We ran PBE0-D3(BJ)//ωB97X-D3(BJ) on gaseous OMCTS (name: octamethylcyclotetrasiloxane) and found that its IE_v is 9.16 eV and its adiabatic ionisation energy is 8.79 eV. When N-site Se in β-Si3N4 (on the N site with 3 Si neighbours at a mean 1.74 Å, net spin 0 μB at charge -1 and 1 μB at charge -2, in a metastable form at charge -1) is calculated with HSE06 (remark: it has rearranged away from the named sites; one charge is never the lowest (negative U); such energies were too low in their lab check), the vertical emission energy for radiative capture of an electron by the defect in charge state -1 is 0.32 eV, the vertical excitation energy from the defect level to the CBM, initial charge state -2 is 2.56 eV, the vertical transition energy for radiative hole capture, initial charge state -2 is 3.21 eV and the vertical valence-band-to-defect transition energy, initial charge -1 is 5.45 eV. We ran r2SCAN-D4/SMD//B3LYP-D4 with no outer waters and a literature proton hydration energy on the reaction [Ge(OH)(H2O)3]⁺ ⇌ [Ge(OH)2(H2O)] + H2O + H⁺ in aqueous solution (remark: the same calculation in ωB97M-V/SMD missed its lab check; the method's mean absolute error on like measurements is 4.0 log units) and found that its ionisation constant pKa at 25 °C is -4.0. When the etch step (*O)3Hf(OH) + HCl(g) → (*O)3HfCl + H2O(g) (HCl replacing OH; Hf in place of the reacting Si atom) on OH-terminated SiO2(101) (α-cristobalite, single silanols, 4.9 OH nm⁻²) (1.63 nm² cell) is calculated with r2SCAN+rVV10 (remark: the saddle covers only a later part of the step), the zero-point correction to the activation barrier (from the start of the path) is -0.02 eV and the ΔE_ZPE of the transition state vs. separated reactants is 0.16 eV. We ran DLPNO-CCSD(T)/CBS//B3LYP-D4 plus ωB97M-V/SMD solvation on neutral Si–N hydrolysis of Si(NH2)F2-NHSiH3 (Si3N4 cluster model) in water (3 further explicit waters, in pure water, associative path) (remark: this method missed its lab check; the change with temperature is unreliable; probably overstates the barrier, as another protonated group would leave first; another path, with a much lower barrier, may be taken instead; ωB97M-V's Si-N barriers are far below those from measured etch rates) and found that its log10(k_Eyring/s⁻¹) per bond at 80 °C in pure water is 2.1 and its log10(k_Eyring/s⁻¹) per bond at 160 °C in pure water is 3.7. We ran HSE06-D3(BJ)//r2SCAN+rVV10 on the reaction Al(C2H5)* + F* + Zn(C2H5)2(g) → Al(C2H5)2* + ZnF(C2H5)(g) at a top Al atom (originally bonded to 2 O and 2 F) on amorphous Al2O3 with 7.2 F/nm² (1.11 nm² cell) (remark: not checked against measurements; a state may be metastable; one patch of a glass that a learned potential made; the surface is metastable, as it has a lower form) and found that its ligand uptake energy (negative = exothermic) is 1.07 eV. When the gas-phase reaction NCl2 → NCl + Cl is calculated with CCSD(T)//PBE0-D3(BJ) (remark: not checked against measurements), the bond dissociation enthalpy, ΔH_298 is 183.7 kJ/mol. We ran PBEsol on HSE06 geometries on an O vacancy (charge 0; at the Si0.75Ge0.25/SiO2 interface at the channel's upper face; nearest its centre are Si at 1.3 Å, Si at 1.3 Å and O at 2.2 Å) in a stack of HfO2 with an interfacial layer of SiO2 on Si0.75Ge0.25(001) strained to match silicon (remark: atoms' shifts narrowly missed their lab check; one small model of the interface; the alloy is an ordered stand-in) and found that its initial-state ΔBE(Si 2p) due to the defect (avg. of 2 atoms, 1.3 Å from defect center) is -0.17 eV, its defect-induced O 1s core-level binding-energy shift without final-state effects, for an individual atom 2.2 Å from the defect centre is 0.11 eV, its defect-induced O 1s core-level binding-energy shift without final-state effects, for an individual atom 2.3 Å from the defect centre is 0.09 eV, its initial-state ΔBE(Si 2p) due to the defect (avg. of 2 atoms, 3.1 Å from defect center) is 0.07 eV, its defect-induced Ge 2p core-level binding-energy shift without final-state effects, for an individual atom 3.1 Å from the defect centre is 0.03 eV and its defect-induced Si 2p core-level binding-energy shift without final-state effects, for an individual atom 3.2 Å from the defect centre is 0.13 eV. We ran transition-state theory on RPBE//r2SCAN+rVV10 on the reaction PH3(g) → PH2* + H* (dissociative adsorption) at the two atoms of one dimer (bare Si and bare Si) on adsorbate-free 2×1-reconstructed Si(001) surface in a 4-dimer simulation cell (1.18 nm² cell) (remark: r2SCAN+rVV10 missed its lab check on barriers) and found that its lg(k/s⁻¹), adsorbed state → TS, at 1000 °C is 10.3. When the gas-phase reaction TiMe3 → TiMe2 + Me is calculated with a collision-limit estimate on CCSD(T)//PBE0-D3(BJ) (remark: not checked against measurements), the log10 of the upper-bound first-order rate constant (s⁻¹) in the high-pressure limit at 200 °C is -13.0, the log10 of the upper-bound first-order rate constant (s⁻¹) in the high-pressure limit at 300 °C is -7.7 and the log10 of the upper-bound first-order rate constant (s⁻¹) in the high-pressure limit at 400 °C is -3.9. When the reaction Al(C2H5)2Cl* → Al(C2H5)2* + Cl* on Al-terminated γ-TiAl(110) is calculated with RPBE//rev-vdW-DF2 (remark: a reactant or product has no intact minimum), the activation energy from the adsorbed reactant is 0.24 eV and the E_TS relative to the gas-phase reactant is -0.21 eV. When the gas-phase reaction GaF3(thf) → GaF3 + THF (thf: tetrahydrofuran) is calculated with a collision-limit estimate on CCSD(T)//PBE0-D3(BJ) (remark: not checked against measurements), the log10 of the upper-bound first-order rate constant (s⁻¹) in the high-pressure limit at 200 °C is 2.0, the log10 of the upper-bound first-order rate constant (s⁻¹) in the high-pressure limit at 300 °C is 4.7 and the log10 of the upper-bound first-order rate constant (s⁻¹) in the high-pressure limit at 400 °C is 6.6. When H2 dissociation (H2* → 2 H*) on Mo(110) with 2.9 preadsorbed (CH3)3CN per nm² (1.75 nm² cell) is calculated with rev-vdW-DF2, the length of the breaking H-H bond at the TS is 1.05 angstrom, the modulus of the imaginary harmonic frequency of the transition structure on a rigid slab is 712 1/cm, the Bader charge on the adsorbate in the transition state (net) is -0.34 e and the ZPE(TS) − ZPE(reactant state) is -0.07 eV. We ran HSE06 on r2SCAN+rVV10 geometries on a free-standing (100) slab of antipolar orthorhombic (Pbca) Hf0.5Zr0.5O2 with 6 cation layers (indexed on a 10.0 × 5.2 × 5.1 Å cell, Hf and Zr in alternate planes, bare) (remark: not checked against measurements; the k-mesh can miss a band edge) and found that its E_vac − E_CBM(bulk) averaged over both faces is 2.98 eV. When an O atom (bonded to 4 In at 2.11 to 2.29 Å) in amorphous oxide of In and Ga in the atomic ratio 3:1 (defect-free, quenched sample 3) is calculated with LAK on r2SCAN geometries (remark: such values missed their lab check; a learned potential made the glass; the sign means little, as η is near 1), the electric quadrupole coupling constant C_Q of the O-17 nucleus is -1.04 MHz. We ran LAK + Landauer transport on Ti at the (21-31) twin boundary in hcp Ru (substituting for Ru, 1.07 solute atoms per nm²) (remark: the same calculation in r2SCAN missed its lab check on pure metals' clean boundaries; may not be converged) and found that its ΔRA relative to the clean boundary is 0.030 fΩ m², its RA is 0.809 fΩ m², its average reflection probability R is 55.1 % and its ballistic Landauer conductance per unit area is 0.6818 ×10¹⁵ S/m². When the gas-phase EI fragmentation MoF2Cl + e⁻ → [MoF2]⁺ + Cl + 2e⁻ is calculated with B2GP-PLYP-D3(BJ)//ωB97X-D3(BJ) (remark: not checked against measurements), the 0 K thermochemical threshold energy is 12.91 eV. We ran HSE06 on Hf-site Ti in monoclinic HfO2 (in its lowest form at each charge) (remark: the supercell may bias an open shell's anisotropy; not checked against measurements) and found that its lowest diagonal component of the elastic dipole tensor in its principal axes, for charge state -1 and a Fermi level at the valence band edge (positive if it swells the crystal) is -4.9 eV, its intermediate principal value of the elastic dipole tensor (positive = expansive) for charge state -1, Fermi level at the VBM is -3.5 eV and its highest elastic dipole principal value for the defect with charge -1, Fermi level at the top of the valence band (expansion positive) is 0.7 eV. When Ti(NMe2)4 adsorbed on amorphous InGaZnO4 with 6.9 OH per nm² (coverage 0.86 per nm², intact) is calculated with rev-vdW-DF2//r2SCAN+rVV10 (remark: not checked against measurements; one small patch, and a learned potential made the glass; the surface is metastable, as it has a lower form), the adsorption energy (negative if bound) is -1.88 eV. We ran TASK on r2SCAN geometries on Si3Ge (P-4m2) with Bi on 12.5% of the Ge sites (1.5×10²¹ cm⁻³) (ordered alloy, periodic array of neutral dopants, at the undoped r2SCAN lattice, no spin-orbit coupling) (remark: the same calculation in HSE06 missed its lab check; the Fermi level is uncertain; the sampled k-points may miss some valleys) and found that its Fermi energy measured from the top of the valence band is 1.174 eV. When an O atom (bonded to 2 Ga and 1 Zn; to 2 Ga and 2 Zn without the defect; 3.19 Å from the defect) at interstitial H (charge -1; as a hydroxyl; nearest metals Ga at 2.5 Å, Ga at 2.5 Å, Zn at 2.5 Å, Zn at 2.6 Å and Zn at 2.8 Å) in amorphous oxide of Ga and Zn in the atomic ratio 1:1 is calculated with r2SCAN (remark: not checked against measurements; a learned potential made the glass; metals trap two of the electrons, and in HSE06 such forms are almost never as stable as charge +1; without the cell's charged background, about 0.2 eV higher per unit of positive charge; with the core hole its sign may differ), the ΔE_B(O 1s, initial state) with respect to the pristine-film O average is 0.26 eV and the initial-state O 1s core-level binding energy shift relative to the same atom in the defect-free structure is 0.14 eV. When an adatom of Au on free-standing monolayer SnO is calculated with rev-vdW-DF2 (remark: not checked against measurements), the formation energy for charge state q = 0, with μ_Au from face-centered cubic Au is 1.58 eV. We ran RPBE on a near-interface Si dangling bond backed by three O, SiO2 on Si0.75Ge0.25(110) strained to Si (4.3 Å into the amorphous SiO2 from interface 2, total charge 0, reaction: Si• + NH3 → Si-NH2 + H) (remark: one path at one site in one model; the bonds that change differ from those named; an end point may not be fully relaxed; not checked against measurements) and found that its apparent reaction barrier measured from the isolated neutral dangling bond and gaseous NH3 is 0.95 eV. When the coincidence interface of Si-terminated CoSi2(111) with Ta-terminated WC-type TaN(0001) (matched at 7:12 surface cells, rotated by 10.9°, TaN strained by -2.2% and -2.2%) is calculated with r2SCAN+rVV10 (remark: the same calculation in r2SCAN missed its lab check; an idealized interface), the work of adhesion, W_ad is 4.46 J/m2.